DFT results

When LiMgCd2 intermetallic (No. 139) is calculated with r2SCAN, the width of the hyperbolic range of photon energy is 0.00 eV, the lightness L* is 95 and the least plasma energy over polarisations is 7.58 eV.
When calcium titanium nitride (CaTiN2) (No. 59) is calculated with r2SCAN, the mean electron mass is 0.36 m_e.
We ran HSE06 on cesium bismuth bromide perovskite and found that its calculated least direct gap is 3.15 eV. As measured, it has a band gap of 2.59 eV (undoped).
When ReZn intermetallic (No. 164) is calculated with r2SCAN, the energy of formation is 0.00 eV/atom.
We ran PBEsol on LaSbSe (No. 139) and found that its density is 6.94 g/cm³ and its states at Fermi level is 0.11 per eV per atom.
When TiCuGa intermetallic (No. 194) is calculated with r²SCAN+rVV10, the volume is 14.2 Å³/atom.
We ran r²SCAN+rVV10 on AsCl5Rb2 (No. 107) and found that its volume is 29.9 Å³/atom.
When calcium indium chloride (CaInCl3) (No. 148) is calculated with r²SCAN+rVV10, the volume is 31.2 Å³/atom.
When α-lanthanum sulfide is calculated with r²SCAN+rVV10, the share of the heat-carrying phonons' scattering that is by four-phonon collisions at 300 K by the Boltzmann equation in r2SCAN is 4 % and the lattice thermal conductivity in its best direction at 300 K by the Boltzmann equation in r2SCAN is 3.82 W/(m K).
We ran r2SCAN on CaPb2AuO6 (Cmmm) and found that its density is 8.43 g/cm³, its energy above competing phases is 21 meV/atom, its cohesive energy is 4.14 eV/atom and its states at Fermi level is 0.14 per eV per atom.
We ran HSE06 on I2Lu2OS (No. 11) and found that its calculated band gap is 3.70 eV.
We ran HSE06+D3 on LaCdI5 (C2/m) and found that its volume is 36.0 Å³/atom.